Computed values

At the rVV10 level, Ti2Se3Te (No. 160) shows a calculated band gap of 0.00 eV.

At the PBE0 level, Pb2Sn4STe5 (No. 156) (under uniaxial strain of +1.5% in the [11-20] direction) (remark: doubtful: the cells may differ in a second way, such as a distortion that only some of them made, so their differences needn't come from the stated change) shows a calculated band gap of 1.12 eV.

At the DSH level, MnMgRb2F6 (No. 123) (+1.5% (001) biaxial strain, out-of-plane dimension fixed) (remark: not the ground state) shows a calculated band gap of 9.26 eV.

At the HSE03 level, ThK4Se4 (No. 12) shows a calculated band gap of 2.52 eV.

At the PBEsol level, Al3CoTi2 (No. 166) shows a calculated band gap of 0.00 eV.

At the PBEsol level, AlGaInSb3 (No. 6) shows a calculated band gap of 0.00 eV.

At the DD-PBE0 level, CaMgPH (R-3m) (-1% biaxial strain in the (0001) plane) shows a calculated band gap of 2.07 eV.

According to HSE06, In4SeS (R-3m) (at 2 GPa) has a calculated band gap of 0.00 eV.